Computed values

At the DD-r2SCAN + one-dimensional multiphonon theory with HSE06 coupling level, a V_O-In_Zn pair in wurtzite zinc oxide (No. 186) (net magnetization 1 μB (q = +2), 0 μB (q = +1)) (remark: one charge is never the lowest (negative U); the pair isn't bound at some charges; other routes probably dominate; such values missed their lab check badly, and real capture can be far faster) shows a σ_n(T = 300 K) for direct multiphonon capture of an electron at a defect of charge +2 of 4.1e-18 cm².
At the r2SCAN on HSE06 geometries level, an O_N-N_B pair in h-boron nitride (at the measured lattice, charge 0, spin 1/2, about Cs symmetry, nucleus: B with 1 O at 1.37 Å and 2 N at 1.43 to 1.45 Å, 2.9 Å from the atom with the most spin, mean of 2 alike) shows a C_Q(¹¹B) of 3.69 MHz and a site spin magnetisation (Voronoi-cell integration) of 0.003 electrons.
At the DD-r2SCAN level, Al_Hf in ferroelectric orthorhombic hafnium oxide (net magnetization 1 μB (q = 0), 0 μB (q = -1)) (remark: the same atoms are lower as another defect; the carrier changes its orbital on the way; such barriers missed their lab check, and real ones can be far lower) shows a Marcus barrier for hole capture in charge state -1 of 0.00 eV.
At the HSE06 level, Ga_Hf point defect close to the interface of amorphous HfO2 on amorphous In3GaZn2O8 (a-HfO2 side, 5.8 Å from interface 2, site with 6 O nearest neighbors) (remark: one site in one model) shows a spin-only total magnetic moment of the supercell, charge state +1 of 0.00 Bohr magnetons, a distance from the Ga atom to its nearest bonded neighbor, O, in the +1 charge state of 1.873 Å and a Q(Ga) from IAO analysis, charge state +1 of 1.04 e.
According to HSE06, La_Si in 4H-silicon carbide (4H, Si(k) site, neutral charge state, 1 unpaired electron) (remark: from a small supercell, whose images affect the defect strongly; the force constants are rough) has a La–C stretching force constant for the nearest C atom of 9.5 eV/Å², a k_stretch(La–C) for the 2nd–3rd closest C atoms to La of 10.4 eV/Å² and a k_stretch(La–C) for the 4th nearest C of 9.7 eV/Å².
According to ωB97M-V/SMD//B3LYP-D4, the aqueous cleavage of the Si-O bond of Si(CH3)2(OH)-OSi(OH)3 (a cluster model of a low-k organosilicate) by H2F3⁻ (3 further explicit waters, etchant at 1 mol/L, associative path) (remark: this method missed its lab check) has a Gibbs energy of activation at 25 °C taken as the largest increase from the reactants or any preceding minimum of 65.1 kJ mol⁻¹, a per-bond log10 TST rate (rate in s⁻¹) for 1 M etchant at T = 25 °C of 1.4 and a log10 of the dilute-limit bimolecular TST rate constant per bond in M⁻¹ s⁻¹ at 25 °C of 1.8.
According to r2SCAN+rVV10, an O atom (in C4H10InO3; bonded to O and C) of the adsorbed product of the step O-InEt2* + O3 → O-InEt(OOOEt)* (earlier: InEt3 binds at O-H and loses Et as C2H6) on α-cristobalite SiO2(101) with 4.9 single silanols per nm² (coverage 0.61 per nm²) (remark: the product may have lower forms) has a length of the O–O bond of 1.45 Å, an internuclear distance of the oxygen-carbon bond of 1.45 Å and a vertical position with respect to the top non-H surface atom prior to adsorption of 2.4 Å.
According to r2SCAN+rVV10, an individual Ni atom on the (211) surface of Mo (remark: this method missed its lab check on barriers; the slab's magnetism may be an artefact) has a surface migration energy by the hopping mechanism, easiest direction of 0.480 eV and a second-lowest directional hopping barrier for surface diffusion of 1.449 eV.
At the r2SCAN+rVV10 level, Zn cluster with 2 atoms on Ir(111) (unreacted with the surface) (remark: this method missed its lab check) shows a heaped or upright form energy, taken relative to the flat-lying form of 1.33 eV.
According to HSE06, Ge on Ga's site next to Li on Ga's site in wurtzite GaN (P63mc) (net spin 1 μB at charge 0 and 0 μB at charge -1) has an offset ΔQ of the potential energy curve minima for charge states 0 and -1 of 1.83 amu^½ Å and a largest single-atom relaxation between charge states 0 and -1 of 0.23 Å.
At the binary-encounter-Bethe (BEB) theory on Hartree-Fock orbitals with an ωB97M-V threshold level, gaseous V(O)H2 (name: dihydridooxovanadium) (remark: not checked against measurements; its ionization threshold is unsure) shows a Maxwellian EII rate coefficient at kT_e = 2 eV of 1.2e-16 m³/s, a Maxwellian EII rate coefficient at kT_e = 3 eV of 1.1e-15 m³/s, a Maxwellian EII rate coefficient at kT_e = 5 eV of 7.5e-15 m³/s and a Maxwellian EII rate coefficient at kT_e = 10 eV of 4e-14 m³/s.
At the G0W0@ωB97X-D3(BJ)//ωB97X-D3(BJ) level, gaseous ZnCl2(NMe3) (name: dichloro(trimethylamine)zinc) shows an IE of occupied level 1, numbered from the top with degenerate levels merged of 10.5 eV.
According to RPBE+D4, O diffusion along the coincidence interface of Ir(111) with two sheets of graphene (matched at 13:16 surface cells, rotated by 13.9°, graphene strained by -0.5% and -0.5%) (remark: the same calculation in r2SCAN missed its lab check; an idealized interface) has an O_i migration barrier, [-101] direction of 0.76 eV and an O_i migration barrier, [1-21] direction of 0.76 eV.
At the LC-ωPBE-D3(BJ)/SMD//B3LYP-D4 with no outer waters level, the aqueous equilibrium [Ce(H2O)9]⁴⁺ + C6H5O7³⁻ ⇌ [Ce(C6H5O7)(H2O)5]⁺ + 4 H2O (ligand, in any protonation state: citrate) (remark: the same calculation in ωB97M-V/SMD missed its lab check; the method's mean absolute error on like measurements is 10.4 log units) shows a log K for binding at 25 °C of 47.1.
At the r2SCAN level, a Cr_i-Zn_Si pair in diamond cubic silicon (lowest formation energy configuration for each q) shows a lowest eigenvalue of the elastic dipole tensor in charge state +1, with the Fermi level at the VBM (positive for lattice expansion) of 1.8 eV, a P_2 (principal elastic dipole components ordered P_1 ≤ P_2 ≤ P_3, positive = expansive), q = +1, E_F = E_VBM of 1.8 eV and a largest principal value of the elastic dipole tensor in charge state +1 with the Fermi level at the VBM (positive for lattice expansion) of 9.6 eV.
At the r2SCAN level, a Ga atom (bonded to 4 O; to 5 O without the defect; 2.40 Å from the defect) at an O vacancy (charge 0; the missing O was bonded to 3 Ga; nearest metals Ga at 1.6 Å, Ga at 1.7 Å, Ga at 2.4 Å, Zn at 3.0 Å and Zn at 3.4 Å) in amorphous Ga-Zn mixed oxide with a molar Ga-to-Zn ratio of 1:1 (remark: not checked against measurements; a learned potential made the glass; with the core hole its sign may differ) shows a Ga 1s binding energy shift in the initial-state approximation, relative to the Ga mean in the pristine film of 0.63 eV and an initial-state ΔBE(Ga 1s) vs. the same atom without the defect of 0.48 eV.
According to transition-state theory with Eckart tunneling on ωB97M-V//ωB97X-D3(BJ), the gas-phase reaction SiF4 + CH3SH → SiF3SCH3 + HF (remark: this method missed its lab check on rates) has a high-pressure-limit log₁₀(reaction efficiency per collision) at 100 °C of -25.5, a high-pressure-limit log₁₀(reaction efficiency per collision) at 200 °C of -21.1, a high-pressure-limit log₁₀(reaction efficiency per collision) at 300 °C of -18.2 and a high-pressure-limit log₁₀(reaction efficiency per collision) at 400 °C of -16.1.
At the r2SCAN level, an O atom (bonded to 2 Ga and 1 Zn at 1.80 to 2.14 Å) in amorphous In-Ga-Zn oxide (In:Ga:Zn = 2:3:1) (defect-free, quenched sample 7) (remark: such values missed their lab check; a learned potential made the glass) shows an electric quadrupole coupling constant C_Q of the O-17 nucleus of -3.64 MHz and a quadrupolar asymmetry parameter η_Q of 0.75.
At the r2SCAN level, an O atom (bonded to 3 Ga; 3.09 Å from the defect) at interstitial H (charge +1; as a hydroxyl; nearest metals Ga at 2.3 Å, Ga at 2.4 Å, Ga at 2.7 Å, Ga at 2.9 Å and Ga at 3.0 Å) in amorphous Ga-Zn oxide (Ga:Zn = 5:1) (remark: not checked against measurements; a learned potential made the glass; without the cell's charged background, about 0.2 eV higher per unit of positive charge; with the core hole its sign may differ) shows an O 1s binding energy shift in the initial-state approximation, relative to the O mean in the pristine film of 0.30 eV and an initial-state ΔBE(O 1s) vs. the same atom without the defect of 0.20 eV.
At the HSE06 level, Os on Al's site in α-Al2O3 (R-3c) (charge +2, spin 3/2, about C3 symmetry, nucleus: O with 3 Al at 1.92 to 2.11 Å and 1 Os at 1.96 Å, 1.96 Å from the atom with the most spin, mean of 3 alike) shows a Fermi contact hyperfine coupling a_iso of ¹⁷O of -2.10 MHz, an anisotropic ¹⁷O hyperfine coupling constant b (A∥ = a + 2b) of 2.87 MHz, a site spin magnetisation (Voronoi-cell integration) of 0.091 electrons, a net s-electron spin within the atom's projector augmented-wave sphere of 0.001 electrons and a PAW-sphere p spin population of the atom of 0.053 electrons.
According to BEEF-vdW on rescaled rev-vdW-DF2 geometries, inward migration of fluorine at the Al/Co-terminated (110) surface of CoAl (the most weakly bound atom of an adsorbed layer of 10.3 F atoms/nm² (7 per cell), with the others left on the surface, from its most stable site on the surface to that 2.15 to 4.3 Å deep) (remark: not checked against measurements; magnetic, but relaxed without spin; metastable, as a structure with another adatom moved lies lower; the saddle leads to a state with another adatom moved) has an overall barrier height excluding zero-point energy of 4.06 eV.
At the rev-vdW-DF2 level, Ni(CH2CCH2) adsorbed on Ni-terminated δ-Ni2Si(100) (axes b < a < c) precovered with 8.6 SiCl per nm² (1.05 nm² cell) (remark: the layer has a lower arrangement that the search missed) shows a net Bader charge of the adsorbate of 0.44 e, a ΔΦ_ads of -0.42 eV and a highest harmonic vibrational frequency of the adsorbate of 3107 cm⁻¹.
At the PBEsol level, W diffusion along the coincidence interface of Mo(001) with TiN(001) (lattices matched 8:9 by surface cells, in-plane rotation 45°, TiN lattice strained to fit by -0.7% and -0.7%) (remark: the same calculation in r2SCAN missed its lab check; an idealized interface) shows a segregation energy from the energetically most favorable site in bulk molybdenum (negative if exothermic) of 0.16 eV.
At the r2SCAN level, an O atom (bonded to 2 In and 2 Zn; to 3 In and 2 Zn without the defect; 3.00 Å from the defect) at an O vacancy holding one H (charge -1; as H on metal; the missing O was bonded to 3 In; nearest metals In at 1.7 Å, In at 2.3 Å, In at 2.5 Å, In at 3.0 Å and In at 3.0 Å) in amorphous In-Zn mixed oxide with a molar In-to-Zn ratio of 2:1 (remark: not checked against measurements; a learned potential made the glass; the structure isn't a minimum in HSE06; it may ionize in a larger cell; metals trap two of the electrons, and in HSE06 such forms are almost never as stable as charge +1; without the cell's charged background, about 0.2 eV higher per unit of positive charge; with the core hole its sign may differ) shows an O 1s binding energy shift in the initial-state approximation, relative to the O mean in the pristine film of -0.12 eV and an initial-state ΔBE(O 1s) vs. the same atom without the defect of -0.34 eV.
According to HSE06, one H₂O impurity, intact or dissociated to a hydroxyl pair, in a-Ga-Zn-O (Ga:Zn = 1:2) (at a site beside a void where it rests at charge 0 as two hydroxyls, with O bonded to Zn at 1.98 Å, Zn at 2.00 Å, Zn at 2.11 Å, and O bonded to Zn at 1.89 Å, Zn at 1.94 Å, Zn at 2.22 Å, Fermi level at the conduction band minimum, against water vapour) (remark: a learned potential made the glass; not checked against measurements, and a related check on crystals missed; without dispersion; one site in one model) has a ΔE_f (charge 0) of -1.30 eV.
At the optB86b-vdW level, a bilayer of H-MoSTe (S-Mo-Te from the bottom) on H-MoSTe (Te-Mo-S from the bottom) in AbA BcB stacking (sites lettered from the bottom, anions in capitals) (remark: not checked against measurements) shows a potential step (top vacuum minus bottom vacuum) of -86.5 mV, an interlayer shear phonon frequency with the layers treated as rigid of 18.1 cm⁻¹, a layer-breathing mode (LBM) frequency for rigid layers of 31.2 cm⁻¹, a ΔE_VB at K (two highest valence bands) of 86 meV and a ⟨φ⟩_top − ⟨φ⟩_bottom (layer averages of the electrostatic potential at the atoms) of -85.2 mV.
According to optB88-vdW//rev-vdW-DF2, CH3O adsorbed on Ru(10-15) precovered with 1.8 (EtCp) per nm² (1.69 nm² cell) (remark: the same calculation in rev-vdW-DF2 missed its lab check on clean surfaces) has a formation energy referenced to gas-phase CH4, H2O and H2 of -0.02 eV.
At the r2SCAN on r2SCAN+rVV10 geometries level, the adsorbed product of the step O-ZnEt* + H2O → O-Zn(OH)* + C2H6 (earlier: ZnEt2 binds at O-H and loses Et as C2H6) on (010) β-Ga2O3 hydroxylated to 5.8 bridging and 5.8 terminal OH/nm² (θ = 0.73 nm⁻²) (remark: the product may have lower forms) shows an adsorbate-induced VL shift vs. the surface before adsorption of -0.44 eV.
According to r2SCAN, an O vacancy with added H near the interface of HfO2 on Ge(001) (0.4 Å into the amorphous HfO2 from interface 1, the upper (001) face of Ge against HfO2) (remark: one site in one model; a nearby site is lower; a lower state of another sort isn't counted; includes a wider rearrangement of the stack; a lower structure may be missing; a broken-symmetry spin state; not checked against measurements) has a binding energy E_b referenced to an isolated H atom, positive for a bound state, with the defect charge unchanged at +2 of 3.82 eV.
At the r2SCAN+rVV10 level, O3 on the clean (001) surface of tetragonal β-Mo2N-type W2N (coverage 0.68 per nm², reacted: split into 3 × O (on W), 2 O-O bonds opened) (remark: this method missed its lab check; the surface is metastable, as it has a lower form; other products may be lower) shows an energy of reactive adsorption from the gas phase, negative for exothermic adsorption of -13.57 eV.
At the HSE06 ΔSCF level, an Al atom (bonded to 3 O at 1.79 to 1.93 Å; 1.7 Å from the defect's centre; 2.5 Å into the amorphous Al2O3 from the interface) at an O vacancy (charge 0; 1.9 Å into the amorphous Al2O3 from the interface) in a stack of amorphous Al2O3 layer on beta-Ga2O3(-201) (remark: atoms' shifts narrowly missed their lab check; one small model of the interface; the glass has partly ordered; the frozen core made Al's shifts 12% off in test molecules) shows an Al 2p chemical shift from the average binding energy in the bulk-like region of the amorphous Al2O3 in the absence of the defect of -0.74 eV.
At the r2SCAN+rVV10 level, a bilayer of GaSe-type Ga2SSe (Se-Ga-Ga-S from the bottom) on PtSe2 with its upper layer shifted 5/12 of the cell's long diagonal from AbC CbbC stacking (bottom-up site labels, anion sites upper case, layers lattice-matched by strain, AbC AccA located at 1/3) (remark: not checked against measurements) shows an energy relative to AbC AccA stacking of 8.47 meV per unit cell, a vertical separation between the closest atomic planes of neighboring layers of 3.277 Å and a potential step (top vacuum minus bottom vacuum) of -43.7 mV.